formula & case & theory & remark & combined contribution of all boron atoms to the net spin magnetisation [electrons] & combined contribution of all nitrogen atoms to the net spin magnetisation [electrons] \\
\hline
h-BN & pair made of nitrogen on the boron site and nitrogen on the boron site, q = -1, S = 1/2, approximately C1 symmetry, experimental lattice & HSE06 hybrid DFT & a lower, rearranged state exists & 0.13 & 0.87 \\